{"formula": "SnF4(001) (I4/mmm)/LaSF(001) (P4/nmm) interface", "xc": "r2SCAN+rVV10", "work of separation per unit area [J/m2]": 0.619, "d_min (film–substrate) [Å]": 2.54, "interfacial dipole [eV]": 0.265}
{"formula": "W/ZnS(001) stack", "xc": "DFT-r2SCAN", "interfacial energy per unit area (γ_int) [J/m2]": 2.02}
{"formula": "LaSi/AlAs(110) stack", "xc": "DFT-r2SCAN", "interfacial energy per unit area (γ_int) [J/m2]": -0.693}
{"formula": "SnS2/GeS vdW heterojunction", "xc": "r2SCAN+rVV10 with HSE06 band edges", "ΔE_c (SnS2 relative to GeS) [eV]": -1.70}
{"formula": "MgGeP2(001) (I-42d)/YCuS2(100) (Pnma) interface", "xc": "r2SCAN+rVV10", "work of separation per unit area [J/m2]": 0.767, "d_min (film–substrate) [Å]": 2.45, "interfacial dipole [eV]": -0.0327}
{"formula": "amorphous Al0.5P0.5O1.22N0.52 on GaN", "xc": "r2SCAN with hybrid band edges", "remark": "a learned potential made the glass; this method failed a lab check: barrier for electrons", "electron barrier height [eV]": 3.49}
{"formula": "Cc Ga2Se3(010) on F-43m TbNiSb(110)", "xc": "r2SCAN+rVV10", "work of separation per unit area [J/m2]": 1.36, "d_min (film–substrate) [Å]": 2.21, "interfacial dipole [eV]": 0.899}
{"formula": "R-3m Cs2O(0001) on Fd-3m Ge(111)", "xc": "r2SCAN+rVV10", "work of separation per unit area [J/m2]": 0.712, "d_min (film–substrate) [Å]": 3.85, "interfacial dipole [eV]": -2.99}